Calculated properties

| formula | symmetry | case | theory | remark | result |
|---|---|---|---|---|---|
| Ba3 O4 Pt1 | I4/mmm | neutral Pt vacancy, 32-atom cell | DFT-PBEsol | doubtful | net spin magnetic moment per cell 0.155 μ_B; max. atomic spin moment m$_s$ 0.055 μ_B |
| Pt3PdNi2Si6 | Pmm2 | - | DFT-PBEsol | - | enthalpy of formation -0.58 eV/atom |
| Co2 Cu1 Pt2 | Imm2 | - | HISS | - | magnetic moment per atom 0.91 μ_B/atom |
| Nb1 Ru2 Ta2 W1 | Cmmm | - | DFT-PBEsol | - | enthalpy of formation -0.26 eV/atom |
| Cr3 Hf2 Si1 | P6$_3$/mmc | - | r2SCAN+SOC | - | DOS near E$_F$ (about ±0.4 eV) 0.862 states/eV per atom |
| K1 Tl1(10$\bar{1}$0) | P6$_3$/mmc | 13.9 Å film | PET-OMat-S (machine-learned potential) | - | specific surface energy 0.24 J/m2 |
| Pt3 Se6 Sn1 Te6 Zr2 | Cm | - | rVV10 | - | mean atomic volume 26.5 Å^3/atom |
| Bi2 In9 Sn1 | P4/mmm | neutral Sn antisite on the Bi site, 24-atom cell | DFT-r2SCAN | - | average outward movement of the atoms coordinating the defect site -0.016 Å |
| Co2 Mn3 Ni5 Pt2 | Pm | neutral Mn vacancy (next to 2 Co, 9 Ni and 1 Pt), 24-atom cell | r2SCAN+rVV10 | - | DOS near E$_F$ (about ±0.4 eV) 0.708 states/eV per atom; spin polarization near the Fermi level -47.09 %; net spin magnetic moment per cell 34.91 μ_B; max. atomic spin moment m$_s$ 3.798 μ_B |
| Co3Pt4Ni | I4/mmm | - | EAM (force field) | - | lowest Γ-point phonon frequency excluding acoustic modes (imaginary reported as negative) 80.87 cm-1 |
| Nb1 Ni2 | P6$_3$/mmc | neutral Ni vacancy (site 2 of 2), 36-atom cell | SG4 | - | DOS near E$_F$ (about ±0.4 eV) 1.379 states/eV per atom |
| As1 Sc3 Te1(0 1 0) | P2$_1$/m | 5.9 Å film | DFT-HSE06 | - | work function φ 3.31 eV |